Calculated properties

T-phase (P42/nmc) HfO2 (101) film with 6 layers of metal ions and vacuum on both sides, indexed on a 3.6 × 3.6 × 5.2 Å cell, bare, doped with 1 La for Hf and 1 interstitial H per 45 Å² cell, dopants in the second cation layer by one-shot HSE06 on r2SCAN+rVV10 orbitals and geometries (remark: not checked against measurements; the doped film is only metastable) => energy of solution of hexagonal La2O3 with uptake of H2O and formation of monoclinic HfO2 -0.276 eV per La